Computed values

MoNiAs (#189), (10-10) surface, 15.5 Å thick
functional: DFT (PBEsol)
surface energy: 2.1 J/m2

Ti2Ru (#63), (001) surface, 11.0 Å thick
functional: PET-OMAD-S (machine-learned potential)
surface energy: 2.2 J/m2

YAgS2 (#10), (100) surface, 19.4 Å thick
functional: DFT (r2SCAN)
surface energy: 0.4 J/m2

Y2SnC (#166), (11-20) surface, 5.4 Å thick
functional: hybrid DFT (HSE06)
remark: doubtful: it includes the strain energy of another functional's geometry
surface energy: 1.4 J/m2

Hf3NbCN2 (#107), (100) surface, 4.5 Å thick
functional: r2SCAN+SOC
remark: doubtful: it includes the strain energy of another functional's geometry
surface energy: 1.7 J/m2

Nb3W4Mo (#99), (110) surface, 4.5 Å thick
functional: MACE-MPA-0 (machine-learned potential)
surface energy: 2.6 J/m2

Ag2SiTe3 (P21/c), (010) surface, 10.9 Å film
functional: DFT (PBEsol)
surface energy: 0.3 J/m2

Ca5Ag4Zn (#123), (110) surface, 10.3 Å thick
functional: DFT (PBEsol)
surface energy: 0.7 J/m2

BaCaO2 (#62), (010) surface, 5.5 Å thick
functional: DFT (r2SCAN)
surface energy: 1.0 J/m2

Y2Al3Si2 (C2/m), (100) surface, 9.9 Å film
functional: DFT (r2SCAN)
surface energy: 1.3 J/m2

Ta4NiP (P4/mcc), (101) surface, 7.6 Å film
functional: rMS-RPBEl
remark: doubtful: it includes the strain energy of another functional's geometry
surface energy: 2.6 J/m2

Ti3VC2N2 (#8), (010) surface, 5.9 Å thick
functional: DFT (r2SCAN)
surface energy: 3.2 J/m2

IrPtGe4 (#141), (110) surface, 8.4 Å thick
functional: DFT (r2SCAN)
surface energy: 1.0 J/m2

PdAg2GaF6 (#2), (110) surface, 9.7 Å thick
functional: DFT (r2SCAN)
remark: doubtful: the cells may differ in a second way, such as a distortion that only some of them made, so their differences needn't come from the stated change
surface energy: 0.5 J/m2

Y3RuAl3Sn2 (#189), (10-10) surface, 6.2 Å thick
functional: r2SCAN+SOC
remark: doubtful: it includes the strain energy of another functional's geometry
surface energy: 1.2 J/m2

Y2SnN (P63/mmc), (10-10) surface, 15.1 Å film
functional: DFT (PBEsol)
surface energy: 1.6 J/m2

Pt5Pd (#123), (110) surface, 3.9 Å thick
functional: DFT (r2SCAN)
surface energy: 2.0 J/m2

pyrite NaO2, (001) surface, 10.9 Å thick
functional: rVV10
remark: doubtful: it includes the strain energy of another functional's geometry
surface energy: 0.1 J/m2

Fe3Si4 (#12), (010) surface, 9.0 Å thick
functional: HISS
remark: doubtful: it includes the strain energy of another functional's geometry
surface energy: 1.5 J/m2

Mn2ZnC (#166), (11-20) surface, 4.2 Å thick
functional: DFT (r2SCAN)
remark: doubtful
surface energy: 2.0 J/m2

NpCu2Ge2 (#139), (100) surface, 4.0 Å thick
functional: PBEsol+SOC
surface energy: 1.6 J/m2

In2HfCl2Br4 (C2/m), (110) surface, 11.7 Å film
functional: MACE-MPA-0 (machine-learned potential)
surface energy: 0.0 J/m2

LaNiCuSi2 (#119), (100) surface, 4.1 Å thick
functional: PET-MAD-S 1.6 (machine-learned potential)
surface energy: 1.5 J/m2

CoNi2Ga6 (#164), (10-10) surface, 3.5 Å thick
functional: DFT (r2SCAN)
surface energy: 1.5 J/m2